Simulation summary

Compound; Space group; System; Theory; Remark; Formation energy [eV per atom]; expt.
orthorhombic Ba3 Cs2 O14 P4; P2_12_12_1, #19; -; PBE+D3; -; -2.68; -
trigonal P2 Pd3 S8; P-3m1, #164; -; DFT-PBEsol; -; -0.35; -
SrIn2As2; P63/mmc; -; rev-vdW-DF2; -; -0.64; -
GdB6; Pm-3m; -; optB86b-vdW; -; -0.47; -
monoclinic Ni1 P1 S3; C2/m, #12; -; r2SCAN0; -; -0.68; -
hexagonal MnAs; -; -; PET-OMat (a learned potential that was trained on PBE), at its own relaxed structure and not DFT's; -; -0.21; formation enthalpy = -57.7 kJ/mol (NiAs type, 298 K)
hexagonal Mn5Si3; P63/mcm; -; vdW-DF2; -; -0.10; formation enthalpy = -48 kcal/mol (D88, 298 K)
Mo2C; Pbcn; on the r2SCAN structure; RPA; -; -0.15; formation enthalpy = -52.3 kJ/mol (orthorhombic, 298 K)
L12 TiRh3; -; -; DFT-PBEsol; -; -0.64; -
trigonal Br9 Rb3 Sb2; P-3m1, #164; -; DFT-HSE06; -; -1.23; -
cubic Cr1 Si1; P2_13, #198; -; OFR2; -; -0.22; formation enthalpy = -53.6 kJ/mol
matlockite-type BiOI; -; -; B3LYP; it relaxed far from the starting structure; -0.92; -
α-CaB4O7; -; -; revPBE; -; -2.47; formation enthalpy = -3488 kJ/mol (298 K)
LaAu2Ge2; I4/mmm; -; r2SCAN, corrected for spin-orbit coupling; -; -0.66; -
orthorhombic Ba1 Cr1 O4; Pnma, #62; -; B3LYP; -; -2.48; formation enthalpy = -1428 kJ/mol (298 K)
monoclinic Cl1 I1; P2_1/c, #14; -; r2SCAN+D4; -; -0.24; formation enthalpy = -8.44 kcal/mol (α, 298 K)